First-principles data

Compound  Space group  System  Method  Seebeck coefficient α with DOS-proportional scattering at an n-type carrier density of 10²⁰ cm⁻³ and 600 K [uV/K]  Seebeck coefficient at 600 K and a hole concentration of 10²⁰ cm⁻³ (scattering rate proportional to the DOS) [uV/K]
tungsten tetraboride  P6_3/mmc  temperature: 600, bands: hse06, doping: 20  Boltzmann transport with scattering in proportion to the density of states (r²SCAN's bands fitted to HSE06's, with spin-orbit coupling)  -35  -30